* La-Co-Ni-Rh compound La8CoNi2Rh [No. 10]: DFT-r2SCAN mean Bader charge (La) 0.93 e, mean Bader charge (Co) -1.79 e, mean Bader charge (Ni) -1.77 e, mean Bader charge (Rh) -2.07 e
* YPt3As [I4mm]: DFT-r2SCAN mean Bader charge (Y) 1.89 e, mean Bader charge (Pt) -0.67 e, mean Bader charge (As) 0.11 e
* antiperovskite Sc3SnC: DFT-r2SCAN mean Bader charge (Sc) 1.53 e, mean Bader charge (Sn) -2.20 e, mean Bader charge (C) -2.38 e
* RbPbBeBr5 (rubidium lead beryllium bromide) [No. 15]: r2SCAN+rVV10 mean Bader charge (Rb) 0.86 e, mean Bader charge (Pb) 1.22 e, mean Bader charge (Be) 1.69 e, mean Bader charge (Br) -0.75 e
* AgZn2WO6 (silver zinc tungsten oxide) [No. 14]: DFT-r2SCAN mean Bader charge (Ag) 1.05 e, mean Bader charge (Zn) 1.38 e, mean Bader charge (W) 3.14 e, mean Bader charge (O) -1.16 e
* BeAl2Po4 [No. 82]: r2SCAN+rVV10 mean Bader charge (Be) 1.45 e, mean Bader charge (Al) 1.74 e, mean Bader charge (Po) -1.23 e
* W-Pt compound WPt [No. 51]: DFT-r2SCAN mean Bader charge (W) 0.86 e, mean Bader charge (Pt) -0.86 e
* ZrNiSi (zirconium nickel silicide) [No. 62]: DFT-r2SCAN mean Bader charge (Zr) 1.55 e, mean Bader charge (Ni) -0.64 e, mean Bader charge (Si) -0.91 e
* SrMgAl4 [P6/mmm]: DFT-r2SCAN mean Bader charge (Sr) 1.30 e, mean Bader charge (Mg) 1.51 e, mean Bader charge (Al) -0.70 e
* Sc3NiPd2 [P-3m1]: DFT-r2SCAN mean Bader charge (Sc) 1.56 e, mean Bader charge (Ni) -1.36 e, mean Bader charge (Pd) -1.67 e
* Fe3Ru [Pmmn]: DFT-r2SCAN mean Bader charge (Fe) 0.22 e, mean Bader charge (Ru) -0.67 e
* Zr6CN3 [R3]: DFT-r2SCAN mean Bader charge (Zr) 1.35 e, mean Bader charge (C) -2.26 e, mean Bader charge (N) -1.94 e
* Ag6ZnSb (silver zinc antimonide) [No. 2]: DFT-r2SCAN mean Bader charge (Ag) -0.05 e, mean Bader charge (Zn) 0.32 e, mean Bader charge (Sb) -0.02 e
* La5Bi4S (lanthanum bismuth sulfide) [No. 71]: r2SCAN+rVV10 mean Bader charge (La) 1.56 e, mean Bader charge (Bi) -1.58 e, mean Bader charge (S) -1.49 e
* CdUBr6 (cadmium uranium bromide) [No. 12]: r2SCAN+rVV10 mean Bader charge (Cd) 1.04 e, mean Bader charge (U) 2.20 e, mean Bader charge (Br) -0.54 e
* Ti-Zn-Al compound TiZnAl2 [No. 123]: DFT-r2SCAN mean Bader charge (Ti) 0.98 e, mean Bader charge (Zn) -0.94 e, mean Bader charge (Al) -0.02 e